ZrHf₂SeS₅ (Cm, no. 8) / vdW-DF2 (remark: doubtful: it includes the strain energy of another functional's geometry) / energy of formation: -1.72 eV per atom
MgHfO3 (R3c) / PBEsol / energy of formation: -3.21 eV per atom
Gd₂AsN (P4/mmm, no. 123) / HSE06 / energy of formation: -1.20 eV per atom
WVGe₄ (C2/m, no. 12) / r2SCAN+SOC / energy of formation: 0.02 eV per atom
TaLi₃SSe₃ (R3m, no. 160) / PBEsol / energy of formation: -1.02 eV per atom
CdSrH₂O₂F₂ (Pm, no. 6) / r²SCAN / energy of formation: -2.22 eV per atom
Sr₄SiGeO₈ (F222, no. 22) / r2SCAN+D3(BJ)-ATM / energy of formation: -3.02 eV per atom
NbTiC (R3m, no. 160) / PBEsol / energy of formation: -0.61 eV per atom
Cd₃AgLa₂ (P-6m2, no. 187) / PBEsol / energy of formation: -0.35 eV per atom
Mg3TiRh4 (P4/mmm) / HSE06 (remark: doubtful: it includes the strain energy of another functional's geometry) / energy of formation: -0.84 eV per atom
Ga₂AlLi₃O₆ (C2/m, no. 12) / MACE-MPA-0 (machine-learned potential) / energy of formation: -2.35 eV per atom
TaB2 (P63/mmc) / r²SCAN / energy of formation: -0.71 eV per atom [experiment: TaB2 (hexagonal, P6/mmm): formation enthalpy = -209.2 kJ/mol, or -0.7227 eV/atom (298 K)]